{"compound": "TS of the oxidative addition Ru(CH2CHCHCH2)(CO)2(g) + SiH2Cl2(g) → Ru(CH2CHCHCH2)(SiH2Cl)Cl(CO)2(g)", "system": "singlet PES", "method": "ωB97X-D3(BJ)", "Si-Cl distance (breaking bond) [Å]": 2.17, "Si-Cl Mayer bond order (breaking bond)": 0.85, "Ru-Si distance (forming bond) [Å]": 2.68, "Ru-Si Mayer bond order (forming bond)": 0.35, "Ru-Cl distance (forming bond) [Å]": 2.46, "Ru-Cl Mayer bond order (forming bond)": 0.48}
{"compound": "the aqueous cleavage of the Si-N bond of Si(NH2)3-NH2 (a cluster model of silicon nitride) by NH2OH (by its O)", "system": "3 further explicit waters, etchant at 1 mol/L, associative path", "method": "LC-ωPBE-D3(BJ)/SMD//B3LYP-D4", "remark": "this method missed its lab check; ωB97M-V's Si-N barriers are far below those from measured etch rates", "Gibbs energy barrier at 25 °C (largest rise from the reactants or any minimum reached first) [kJ/mol]": 61.8, "log10 of the Eyring rate per bond in s⁻¹ (25 °C, 1 mol/L of etchant)": 2.0}
{"compound": "otherwise H-covered Ge(001)-2×1", "system": "reaction Si4H10(g) → Si2H5* + Si2H5* (dissociative adsorption) at the two atoms of one dimer (bare Ge and bare Ge), 2.56 nm² cell", "method": "transition-state theory on r²SCAN+rVV10", "remark": "this method missed its lab check on barriers", "log10 of the rate of crossing the barrier in s⁻¹ (from the gas at 1 Torr, per free site, 300 °C)": 1.7, "log10 of the rate of crossing the barrier in s⁻¹ (from the gas at 1 Torr, per free site, 400 °C)": 1.4, "log10 of the rate of crossing the barrier in s⁻¹ (from the gas at 1 Torr, per free site, 500 °C)": 1.3, "log10 of the rate constant of crossing the barrier in s⁻¹ (from the adsorbed state, 300 °C)": 8.8, "log10 of the rate constant of crossing the barrier in s⁻¹ (from the adsorbed state, 400 °C)": 9.3, "log10 of the rate constant of crossing the barrier in s⁻¹ (from the adsorbed state, 500 °C)": 9.7}
{"compound": "monoclinic ordered Sc0.125Al0.875N", "space_group": "Cm, no. 8", "system": "Si dopant on a N site (SiN), alloy with ordered site occupancy, 2a crystallographic site with 4 adjacent aluminum atoms, 1.94 Å away on average", "method": "DD-RSH-CAM", "distance from the Si atom to its nearest neighbour, Al (charge 0) [Å]": 2.28, "displacement of the Si atom from the lattice site (charge 0) [Å]": 0.12, "distance from the Si atom to its nearest neighbour, Al (charge -1) [Å]": 2.27, "displacement of the Si atom from the lattice site (charge -1) [Å]": 0.07}
{"compound": "nitrogen substituting for oxygen in amorphous indium gallium zinc oxide (In:Ga:Zn = 1:1:2)", "system": "O site, originally CN = 3 with r(O–Ga) = 1.79, 1.85 Å and r(O–Zn) = 1.94 Å, EC − EF = 0, w.r.t. ½N2 and ½O2", "method": "DD-PBE0", "remark": "a learned potential made the glass; not checked against measurements, and a related check on crystals missed; a single hole may be bound too weakly; one site in one model", "formation energy (charge 0) [eV]": 4.65}
{"compound": "amorphous InGaZnO4 with a low mass density of 4.75 g cm⁻³", "system": "Zn atom (bonded to 4 O; 3.90 Å from the defect) at interstitial H (charge +1; as a hydroxyl; nearest metals In at 2.6 Å, In at 2.7 Å, Zn at 3.0 Å, Zn at 3.6 Å and Zn at 3.8 Å)", "method": "HSE06 on r²SCAN geometries", "remark": "such values missed their lab check; a learned potential made the glass", "quadrupole coupling C_Q of ⁶⁷Zn [MHz]": 24.3}
{"compound": "hexagonal B2Ir3Lu", "space_group": "P6/mmm, no. 191", "method": "r²SCAN + spin-orbit coupling", "remark": "not checked against measurements; the lattice has imaginary phonons at 295 K in one or more functionals", "product ρλ of resistivity and mean free path (constant mean free path, along a) [×10⁻¹⁶ Ω m²]": 26.9, "product ρλ of resistivity and mean free path (constant mean free path, along c) [×10⁻¹⁶ Ω m²]": 9.38, "product ρλ of resistivity and mean free path (constant mean free path, averaged over directions) [×10⁻¹⁶ Ω m²]": 16.6}
{"compound": "otherwise adsorbate-free GaN(10-10) surface", "system": "reaction OH* → O* + H* (decomposition of an adsorbed fragment; the group's H moves to a surface N atom that is three or more bonds from its site, and its O atom bonds to a surface Ga atom that is two bonds from its site) at two bonded surface atoms (Ga-OH and N-H), surface cell area 1.32 nm²", "method": "transition-state theory on RPBE//r²SCAN+rVV10", "remark": "r2SCAN+rVV10 missed its lab check on barriers", "log10 of the rate constant of crossing the barrier in s⁻¹ (700 °C)": 5.5, "log10 of the rate constant of crossing the barrier in s⁻¹ (900 °C)": 6.6, "log10 of the rate constant of crossing the barrier in s⁻¹ (1100 °C)": 7.4}
{"compound": "isolated Ta atom on a suspended pristine GaSe monolayer", "system": "relaxed adsorption geometry", "method": "r²SCAN+rVV10", "Bader charge of Ta [e]": 0.63, "Hirshfeld moment of Ta [μB]": 3.45, "net spin moment [μB]": 5, "shortest Ta-Se distance [Å]": 2.64}
{"compound": "amorphous Ga-Zn mixed oxide with a molar Ga-to-Zn ratio of 5:1", "system": "Ga atom (bonded to 4 O; to 5 O without the defect; 2.14 Å from the defect) at an O vacancy (charge +2; the missing O was bonded to 4 Ga; nearest metals Ga at 1.9 Å, Ga at 2.1 Å, Ga at 2.2 Å, Ga at 2.4 Å and Ga at 3.6 Å)", "method": "HSE06 on r²SCAN geometries", "remark": "such values missed their lab check; a learned potential made the glass", "quadrupole coupling C_Q of ⁷¹Ga [MHz]": 14.8}
{"compound": "hydrogen-passivated silicon (111) surface", "system": "reaction H(g) + H* → H2(g) (abstraction by a radical) at a surface Si atom, surface cell area 1.15 nm²", "method": "rev-vdW-DF2//r²SCAN+rVV10", "remark": "not checked against measurements", "reaction energy (from the separated reactants to the separated products) [eV]": -1.28, "reaction energy (from the separated reactants to the adsorbed products, before desorption) [eV]": -1.33, "desorption energy of the gaseous product [eV]": 0.04}
{"compound": "zircon-type O4SiZr", "system": "interstitial F atom (F(i)), at the global minimum of its migration energy profile", "method": "DFT-HSE06", "remark": "a rival form or path lies close; not checked against measurements", "relaxation volume (charge -1, Fermi level at the valence band top) [Å³]": 3.6, "relaxation volume (charge -1, Fermi level at the conduction band bottom) [Å³]": -0.8}
{"compound": "β-ZrF4(100) with one added ZrF4 unit", "system": "ligand transfer F* + Al(CH3)3 → CH3* + AlF(CH3)2, which hands CH3 to the added Zr atom (originally bonded to 6 F), 1.54 nm² cell", "method": "RPBE//r²SCAN+rVV10", "remark": "not checked against measurements; the product has a lower form", "reaction energy (from the separated reactants to the separated products) [eV]": 0.93, "desorption energy of the gaseous product [eV]": 1.54}
{"compound": "polar orthorhombic (Pca21) ZrO2 with Y on 6.25% of the cation sites and F on 3.12% of the anion sites", "system": "stress-free, one quasi-random Zr30Y2O62F2 cell", "method": "r²SCAN+rVV10", "volume per cation site [Å³]": 34.28, "mean polar displacement of the anions from their fluorite sites [Å]": 0.284}
{"compound": "amorphous Ga-Zn mixed oxide with a molar Ga-to-Zn ratio of 2:1", "system": "O atom (bonded to 1 Ga and 2 Zn at 1.80 to 1.93 Å) (the highest in coupling of 3 such), defect-free quenched configuration #2", "method": "r²SCAN with semicore states", "remark": "such values missed their lab check; a learned potential made the glass", "quadrupole coupling C_Q of ¹⁷O [MHz]": 5.85}
{"compound": "polar Pca2_1 HfO2(001) slab between the O faces of two IrO2(100) electrodes shorted together", "system": "8 cation planes thick, rutile IrO2 strained to fit the film, abrupt single-domain model, polarization counted from cubic fluorite, at the interface that the polarization points away from", "method": "r²SCAN+rVV10", "remark": "not checked against measurements; the electrode is strained by up to 5.1%; the film became distorted at an interface; the film reconstructed here", "distance from the film's outermost cations to the electrode's first plane [Å]": 1.72, "buckling of the electrode's first plane [Å]": 0.42, "Bader charge of the nearer half of the electrode [e/nm²]": -0.74, "mean Bader charge of the film's outermost O [e]": -1.08, "greatest height of the film's O beyond its outermost cations [Å]": 1.52}
{"compound": "beta-N4Si3", "system": "Si–vacancy defect pair (SiN–VN), N sites with 3 Si ligands, mean bond length 1.73 Å, and 3 Si ligands, mean bond length 1.74 Å, net spin moment 0 μB when the charge is +2 and 1 μB when it is +1, metastable geometry at charge +1", "method": "HISS", "remark": "such barriers missed their lab check, and real ones can be far lower", "Marcus capture barrier (electron capture at charge +2) [eV]": 1.25, "classical capture barrier from the configuration-coordinate curves (hole capture at charge +1) [eV]": 1.82, "Marcus capture barrier (hole capture at charge +1) [eV]": 1.41}
{"compound": "Re at the Mo Σ3 (111) symmetric tilt GB with [1-10] tilt axis (bcc)", "system": "solute swapped for a Mo atom 1.9 Å from the plane of the boundary, one per 0.69 nm² of boundary area", "method": "DFT-r2SCAN", "remark": "this method missed its lab check", "segregation energy from a substitutional site in bulk Mo (negative if bound) [eV]": -0.07}
{"compound": "amorphous In-Ga-Zn oxide (In:Ga:Zn = 1:1:4)", "system": "O atom (neighbours Ga at 1.90 Å (which has 4 O), Zn at 1.94 Å (4 O), Zn at 1.98 Å (3 O), Zn at 2.06 Å (4 O); 3.45 Å from the defect) at an O vacancy (charge 0; the missing O was bonded to 4 Zn; nearest metals Zn at 1.5 Å, Zn at 1.8 Å, Zn at 1.9 Å, Zn at 2.8 Å and Zn at 3.3 Å)", "method": "LAK with a full core hole on r²SCAN geometries", "remark": "such values missed their lab check; a learned potential made the glass", "shift of the onset of the O K-edge absorption (relative to the same atom without the defect) [eV]": 0.29, "shift of the centroid of the O K-edge absorption (relative to the same atom without the defect) [eV]": 0.02}
{"compound": "reaction Ta((CH3)3CN)(N(CH3)2)2(NH2)* + H* → Ta((CH3)3CN)(N(CH3)2)(NH2)* + HN(CH3)2* on N-terminated ε-TaN(10-11)", "method": "harmonic transition-state theory on rev-vdW-DF2", "remark": "this method missed its lab check on barriers; a lower minimum lies just before the saddle", "log10 of the forward rate constant in s⁻¹ (200 °C, per site at unit coverages)": -1.7, "log10 of the forward rate constant in s⁻¹ (300 °C, per site at unit coverages)": 1.3, "log10 of the forward rate constant in s⁻¹ (400 °C, per site at unit coverages)": 3.3}
{"compound": "gas-phase dissociative ionization e⁻ + MoCpH2 → MoCpH + H⁺ + 2 e⁻", "method": "PBE0-D3(BJ)//ωB97X-D3(BJ)", "remark": "not checked against measurements; a ground state's spin is unsure", "thermochemical threshold energy at 0 K [eV]": 16.35}
{"compound": "gas-phase reaction Ru(Me-amd)2 + H2O → Ru(OH)(Me-amd) + HMe-amd", "system": "Me-amd: N,N'-dimethylacetamidinato", "method": "PBE0-D3(BJ)", "magnitude of the transition state's imaginary frequency [cm-1]": 101, "O-H distance in the transition state (breaking bond) [Å]": 1.006, "Ru-N distance in the transition state (breaking bond) [Å]": 2.471, "N-H distance in the transition state (forming bond) [Å]": 1.656, "Ru-O distance in the transition state (forming bond) [Å]": 2.343}
{"compound": "a-Al2O3 with a surface OH coverage of 7.2 per nm²", "system": "reaction O-H* + AlMe2(OiPr) → O-AlMe2* + iPrOH (AlMe2(OiPr) = isopropoxodimethylaluminium) at a full inhibitor layer of acetic acid (bound by AcOH + OH* → C2H3O2* + H2O; 5.4 per nm²), less one molecule per cell,, 1.11 nm² surface unit cell", "method": "optB88-vdW//r²SCAN+rVV10", "remark": "not checked against measurements; one patch of a glass that a learned potential made; the reference layer relaxed to a lower form; the slab has a lower form", "transition-state energy (relative to the separated reactants) [eV]": -0.04, "activation barrier (from the adsorbed state) [eV]": 1.65, "shift of the transition-state energy by the inhibitor (inhibited less uninhibited surface, each at its best site) [eV]": 2.37, "reaction energy (from the separated reactants to the adsorbed products) [eV]": -0.82, "reaction energy (from the separated reactants to the separated products) [eV]": -0.57}
{"compound": "gas-phase reaction PtF3 → PtF2 + F", "method": "RPBE//PBE0-D3(BJ)", "remark": "not checked against measurements; spin-orbit coupling is treated only roughly", "reaction enthalpy at 298 K [kJ/mol]": 229.2}
{"compound": "(100)-oriented Si0.5Ge0.5 in the 2×1 dimer reconstruction with one chemisorbed H at every dimer atom", "system": "O atom (in C5H11O2; bonded to H and C) of reacted tBuCOOH (turned into C5H11O2 (with H from the slab, on Si)), adsorbed at an areal density of 0.82/nm²", "method": "PBEsol ΔSCF on r²SCAN+rVV10 geometries", "remark": "one random arrangement of the alloy; other products may be lower", "core-level O 1s binding energy (from the vacuum level of the adsorbate-free surface, calibrated to one measured line) [eV]": 537.41}
{"compound": "a free-standing (001) film of 10 cation layers cut from α-PbO2-type (Pbcn) TiO2", "system": "indexed on a 4.5 × 5.5 × 4.9 Å cell, bare", "method": "r²SCAN+rVV10", "remark": "not checked against measurements; the k-mesh can miss a band edge", "electron affinity (from the bulk band edge, mean of both faces) [eV]": 4.40}
{"compound": "InGaZnO4 (space group R3m) with 6.25% Sb substitution on the Zn sublattice (7.7×10²⁰ cm⁻³)", "system": "Ga and Zn on separate crystal planes, periodically arranged neutral dopants, cell fixed to the undoped r2SCAN one, site point group m, spin-orbit interaction omitted", "method": "LAK on r²SCAN geometries", "remark": "the same calculation in HSE06 missed its lab check", "computed change in the band gap on doping (between the host-like band edges) [eV]": 0.428}
{"compound": "AlN (wurtzite), Sc content 25% of cation sites", "system": "(0001) film, biaxial strain ε = +2%, one quasi-random cation arrangement in an Al36Sc12N48 cell", "method": "DFT-r2SCAN", "remark": "the same calculation in r2SCAN+rVV10 missed its lab check", "electromechanical coupling kt² [%]": 24.5}
{"compound": "the reaction Si2H6* → SiH3SiH2* + H* on Si-terminated ZrSi2(021) (axes c < a < b)", "method": "harmonic transition-state theory on r²SCAN+rVV10//rev-vdW-DF2", "remark": "the same calculation in rev-vdW-DF2 missed its lab check on barriers; a pose with a barely broken bond is lower", "log10 of the forward rate constant in s⁻¹ (200 °C)": 12.0, "log10 of the forward rate constant in s⁻¹ (300 °C)": 12.0, "log10 of the forward rate constant in s⁻¹ (400 °C)": 12.1}
{"compound": "amorphous In-Zn mixed oxide with a molar In-to-Zn ratio of 1:2", "system": "O atom (bonded to 2 In and 2 Zn; 3.03 Å from the defect) at an O vacancy (charge 0; the missing O was bonded to 2 In and 2 Zn; nearest metals Zn at 1.7 Å, In at 1.8 Å, In at 2.1 Å, Zn at 2.9 Å and Zn at 3.5 Å)", "method": "LAK on r²SCAN geometries", "remark": "such values missed their lab check; a learned potential made the glass; it may ionize in a larger cell", "quadrupole coupling C_Q of ¹⁷O [MHz]": 1.40}
{"compound": "bare (0001) face of cobalt", "system": "bis(ethylcyclopentadienyl)ruthenium adsorbed on a full inhibitor layer of acetylacetone (enol) (bound by Hacac → C5H7O2* + ½ H2; 2.7 per nm²), less one molecule per cell,, 1.47 nm² surface unit cell", "method": "transition-state theory on optB88-vdW//r²SCAN+rVV10", "remark": "not checked against measurements; with estimated vibrations", "Arrhenius activation energy of molecular desorption (250 °C) [eV]": 1.04, "log10 of the rate constant of molecular desorption in s⁻¹ (150 °C)": 5.9, "log10 of the rate constant of molecular desorption in s⁻¹ (250 °C)": 8.3, "log10 of the rate constant of molecular desorption in s⁻¹ (350 °C)": 9.9}
{"compound": "CdS", "space_group": "P63mc", "system": "I2 stacking fault on (0001), under 2% compressive biaxial strain in the plane, repeated every 48 Å", "method": "DFT-r2SCAN", "remark": "not checked against measurements", "computed band gap narrowing [eV]": 0.014, "valence band edge relative to the perfect crystal's [eV]": 0.002, "conduction band edge relative to the perfect crystal's [eV]": -0.011}